Calculated properties

Compound, Symmetry, Theory, Remark, E_form [eV per atom]
rhombohedral B5P2BiSb2, "R3m, No. 160", DFT-r2SCAN, -, 0.3
tetragonal CoPt3, "P4/nmm, No. 129", BEEF-vdW, doubtful: it includes the strain energy of another functional's geometry, 0.0
cubic ZrIrCuIn, "F-43m, No. 216", vdW-DF-C09, -, -0.4
rhombohedral ordered Sn1.5Ge1.5C, "R3m, No. 160", DFT-PBEsol, -, 0.4
monoclinic Cs2BaPb2Te4, "C2/m, No. 12", TPSS, doubtful: it includes the strain energy of another functional's geometry, -1.0
monoclinic Mo4Rh8Co3Ni, "Cm, No. 8", BEEF-vdW, doubtful: it includes the strain energy of another functional's geometry, -0.1
cytosine monohydrate (C4H7N3O2), -, rMS-RPBEl, doubtful: it includes the strain energy of another functional's geometry, -0.1
monoclinic Y3ScGa4O12, "Pm, No. 6", rev-vdW-DF2, doubtful: it includes the strain energy of another functional's geometry, -2.9
hexagonal YNi2Pb, "P6_3/mmc, No. 194", DFT-PBEsol, -, -0.3
tetragonal Pt8Al, "I4/mmm, No. 139", revTPSS, doubtful: it includes the strain energy of another functional's geometry, -0.3
hexagonal CoNi2InSb, "P-6m2, No. 187", DFT-PBEsol, -, -0.1
rhombohedral TiV2NiSi2, "R-3m, No. 166", MS1, doubtful: it includes the strain energy of another functional's geometry, 0.0